unsupported 5-cation-layer HfO2 (100) slab cleaved from the centrosymmetric orthorhombic Pbcn phase, 4.9 x 5.7 x 5.2 Å reference cell for hkl, uncovered surfaces | HSE06 on r²SCAN+rVV10 geometries (remark: not checked against measurements; the k-mesh can miss a band edge) | mean electron affinity χ of the two faces, referenced to the bulk conduction band minimum 2.40 eV
freestanding Hf0.5Zr0.5O2 membrane with (011) faces and 8 cation layers, derived from the polar oIII polymorph (Pca2_1), polarization along c, alternating Hf and Zr planes, 3 O per 37 Å² cell on each surface replaced by 2 F each | r²SCAN+rVV10 (remark: not checked against measurements; the k-mesh can miss a band edge) | EA (bulk band edge, positive polar face) 4.36 eV | electron affinity χ of the negatively poled surface, referenced to the bulk conduction band minimum 5.56 eV
freestanding ZrO2 membrane with (001) faces and 8 cation layers, derived from the polar oIII polymorph (Pca2_1), spontaneous polarization along c, positive termination takes up 1 OH⁻ and negative termination 1 H⁺, both per 27 Å² | one-shot HSE06 on r²SCAN+rVV10 orbitals and geometries (remark: not checked against measurements; sensitive to the arrangement of H; the k-mesh can miss a band edge) | EA (bulk band edge, positive polar face) 1.97 eV | electron affinity χ of the negatively poled surface, referenced to the bulk conduction band minimum 1.84 eV